DFT (LDA) gives K2MnGeF6 (R-3) (spins 120° spiral) a largest local magnetic moment (spin contribution) of 4.081 Bohr magnetons and a ΔE vs. the calculation with initially parallel spins of -5.641 meV per Mn atom.

DFT (LDA) gives ordered Sn0.8Ge0.2S0.8Se1.2 (#156) (remark: doubtful: it includes the strain energy of another functional's geometry) a ΔH_f of -0.3 eV atom⁻¹.

MACE-MPA-0 (machine-learned potential) predicts that Ni8AuInSn2 (#156) has a V/N of 14 Å³ per atom.

HSE06+D3(BJ) predicts that acetonitrile (#14) (at 3 GPa) has a lowest zone-center optical phonon frequency (negative if imaginary) of 94.33 1/cm.

HSE06+D3 predicts that ZrSn3Se8 (P-3m1) (remark: doubtful: the k-points may have missed a band edge, or a crossing of bands) has a calculated bandgap energy of 0.9 eV.

DD-r2SCANH predicts that sodium gallate (#166) has a calculated bandgap energy of 3.6 eV.

DFT-HSE06 gives PtGeS (#29) a calculated bandgap energy of 1.4 eV.

HSE06+BSE gives SiAs2O7 (P63/m) a binding energy of the lowest Q = 0 exciton of 0.903 eV, a photon energy of the first optically allowed exciton resonance of 4.643 eV and a n at 589 nm including e–h interaction of 1.792.

MS0 predicts that PbHf2ZrO7 (P21/m) (remark: doubtful: it includes the strain energy of another functional's geometry) has a ΔH_f of -3.2 eV atom⁻¹.

DFT-HSE06 gives V4ZnAlC2 (P-6m2) (+1% uniaxial strain along [1-100]) a mean density of states in a window of roughly ±0.2 eV centred on E_F of 0.399 states/eV per atom, a strain energy of 0.893 meV/atom and a uniaxial tensile stress (negative in compression) of 2.863 GPa.

DFT-r2SCAN gives ordered LaZn0.25Cd0.5Hg0.25Si (#5) (at 4.5 GPa) a calculated bandgap energy of 0.0 eV.

DFT-HSE06 predicts that Au8Cd3 (#12) has a mean density of states in a window of roughly ±0.4 eV centred on E_F of 0.242 states/eV per atom.